Calculated properties

## aqueous cleavage of the Si-H bond of Si(OSiH3)3-H (a cluster model of silicon's native oxide) by acid hydrolysis with H3O⁺, 3 further explicit waters, etchant at 1 mol/L, associative path
ωB97M-V/SMD//B3LYP-D4 results
remark: this method missed its lab check; the change with temperature is unreliable; probably too high, as the hydronium must stay beside the bond
activation free energy at 80 °C (largest rise from the reactants or any earlier minimum): 153.8 kJ/mol
log10 of the reaction rate per bond in 1/s from the Eyring equation at 80 °C with 1 M etchant: -9.9
activation free energy at 160 °C (largest rise from the reactants or any earlier minimum): 171.9 kJ/mol
log10 of the reaction rate per bond in 1/s from the Eyring equation at 160 °C with 1 M etchant: -7.8

## amorphous In-Ga-Zn oxide (In:Ga:Zn = 1:1:2), O atom (neighbours Zn at 1.94 Å (which has 4 O), In at 2.16 Å (6 O), In at 2.21 Å (4 O), In at 2.22 Å (5 O); 2.89 Å from the defect) at an O vacancy holding two H (charge +1; as H2; the missing O was bonded to 2 In and 2 Zn; nearest metals In at 2.1 Å, Zn at 2.3 Å, In at 2.6 Å, Zn at 3.0 Å and Ga at 3.4 Å)
HSE06 on r2SCAN geometries results
remark: a learned potential made the glass; it may ionize in a larger cell; this form is never the stable one in HSE06
s-orbital spin population in the atom's PAW sphere: 0.011 electrons
p spin population ρ_p inside the atom's PAW sphere: 0.044 electrons